Simulation summary

Experimentally, Li2O (Fm-3m) has a band gap of 8.0 eV (single crystal). Li2O (Fm-3m) was studied in hybrid DFT (HSE06), where its theoretical largest Eg near the Fermi energy equals 6.661 eV and its theoretical energy gap between occupied and unoccupied states equals 6.661 eV.